The (001) surface of HfGe2 (Cmcm) (5.6 Å film) was studied in DFT (PBEsol), where its WF equals 4.29 eV.